First-principles data

At the PBEsol ΔSCF on r²SCAN+rVV10 geometries level, a surface Pd atom (bonded to H and 9 Pd, and to Si of the adsorbate; 0.1 Å above the adsorbate-free surface's top heavy atom) beside reacted SiH2Cl2 (split into Cl2Si (on Pd) and 2 × H (on Pd)) on bare Pd(111) (coverage 0.95 per nm²) (remark: its lab check passed, but had no case like this; other products may be lower) shows an EB(Pd 3d5/2) (EF = 0, calibrated to one experimental line) of 335.95 eV and a Pd 3d5/2 binding energy shift relative to the substrate peak of 0.86 eV.